optB88-vdW//r²SCAN+rVV10 run on bare Ru(0001) surface, reaction CoCp(CO)2 → C7H4CoO2* + H* (by C-H scission; CoCp(CO)2 = dicarbonyl(cyclopentadienyl)cobalt) at a full inhibitor layer of butanethiol (bound by BuSH → C4H9S* + ½ H2; 5.7 per nm²), 1.57 nm² cell (remark: not checked against measurements; the inhibitors move aside, over an unknown barrier) finished: reaction energy (from the separated reactants to the adsorbed products) = 2.11 eV
optB88-vdW//rev-vdW-DF2 run on Langmuir–Hinshelwood step BH3* + Cl* → BH2* + HCl* on the (110) surface of Mo precovered with 5.3 Cl per nm², 1.12 nm² cell (remark: not checked against measurements; the layer rearranges into a higher form than its reference, and a lower one may exist; an adsorbed state may be short-lived) finished: reaction energy (each species adsorbed separately) = 1.60 eV